{"formula": "Si(100)(2×1)-H, one H atop each dimer atom", "case": "etch step H2O2(g) → H2O (near the surface, with no covalent bond to it) + O (on the site's own Ge and its neighbour Si), with the surface's Ge-Si (the named bond) parted (the first reaction of H2O2 near the Ge-Si dimer bond of (*Si)2(*SiH)GeH; Ge in place of the reacting Si atom), 1.18 nm² cell", "xc": "rev-vdW-DF2//r2SCAN+rVV10", "remark": "not checked against measurements", "adsorption energy of the reactant in the initial state, negative when bound [eV]": -0.21, "reaction energy relative to the separated reactants [eV]": -4.43}
{"formula": "amorphous SiO2 with 4.1 OH per nm²", "case": "etch step (*O)SiCl3 + HF(g) → *OH + SiCl3F(g) (HF breaking the last Si-O back bond; once the site has reacted with 2 HCl), at the Si that starts bonded to O at 1.61, Cl at 2.01, Cl at 2.03 and Cl at 2.04 Å, whose 1.61 Å bond breaks, 1.45 nm² cell", "xc": "HSE06-D3(BJ)//r2SCAN+rVV10 with a ωB97M-V cluster correction", "remark": "not checked against measurements; one patch of a glass that a learned potential made; one site of one small amorphous model; the surface is metastable, as it has a lower form", "energy of adsorption before reaction (negative = favourable) [eV]": -0.61, "net energy change from isolated reactants to isolated products [eV]": -0.02, "reaction energy from separated reactants to adsorbed products [eV]": -0.37}